CH₃OH* → CH₃O* + H* on Al/Cu-terminated θ-CuAl₂(101) was studied in rev-vdW-DF2 (remark: not checked against measurements), where its Δ_rE for separately adsorbed species equals -0.88 eV.
CH₃CH₂OH(ads) → CH₃CHOH(ads) + H(ads) on Ir(111) at a Cl precoverage of 7.8 nm⁻² (1.03 nm² surface supercell) was studied in optB88-vdW//rev-vdW-DF2 (remark: not checked against measurements; the layer rearranges into a higher form than its reference, and a lower one may exist; the search may have missed a lower arrangement of the layer), where its Δ_rE for separately adsorbed species equals 0.82 eV.
the reaction ZrCp2Cl2* + AlH2* → ZrCp2Cl* + AlH2Cl* on Al-terminated D023-ZrAl3(110) was studied in RPBE//rev-vdW-DF2 (remark: this method puts whole depositions too far uphill), where its Δ_rE for separately adsorbed species equals -0.49 eV.
The reaction WF5* → WF4* + F* (further dissociation; following WF6 → WF5* + F*; the grafted W is bonded to three Rh of the surface) on bare Rh(111) facet (surface cell area 0.99 nm²) was studied in rev-vdW-DF2//r2SCAN+rVV10 (remark: not checked against measurements; its electronic state is in doubt; r2SCAN+rVV10's magnetism here may be an artefact), where its energy of the products relative to the reactants equals 0.13 eV.